{"compound": "ScZr2Zn6", "space_group": "P6/mmm", "method": "PET-MAD-S 1.6 (machine-learned potential)", "remark": "without LO-TO splitting", "highest phonon wavenumber at q = 0 (without LO–TO splitting) [1/cm]": 235}
{"compound": "CoAu3Al6", "space_group": "P3m1", "method": "DFT (PBEsol)", "remark": "without LO-TO splitting", "highest phonon wavenumber at q = 0 (without LO–TO splitting) [1/cm]": 373}
{"compound": "AlSnS2", "space_group": "I4/mcm", "method": "PET-OMat-S (machine-learned potential)", "remark": "without LO-TO splitting", "highest phonon wavenumber at q = 0 (without LO–TO splitting) [1/cm]": 466}
{"compound": "Nb6WPd", "space_group": "I4/mmm", "method": "DFT (PBEsol)", "remark": "without LO-TO splitting", "highest phonon wavenumber at q = 0 (without LO–TO splitting) [1/cm]": 240}
{"compound": "ZrNbCGe", "space_group": "P-3m1", "method": "DFT (PBEsol)", "remark": "without LO-TO splitting", "highest phonon wavenumber at q = 0 (without LO–TO splitting) [1/cm]": 623}
{"compound": "La2Pt3PdSn2", "space_group": "P3m1", "method": "MACE-MPA-0 (machine-learned potential)", "remark": "without LO-TO splitting", "highest phonon wavenumber at q = 0 (without LO–TO splitting) [1/cm]": 157}
{"compound": "Al2SiSe", "space_group": "I-42d", "method": "SevenNet-l3i5 (machine-learned potential)", "remark": "without LO-TO splitting", "highest phonon wavenumber at q = 0 (without LO–TO splitting) [1/cm]": 422}
{"compound": "Hf2ZrC2N", "space_group": "P-3m1", "method": "DFT (PBEsol)", "remark": "without LO-TO splitting", "highest phonon wavenumber at q = 0 (without LO–TO splitting) [1/cm]": 643}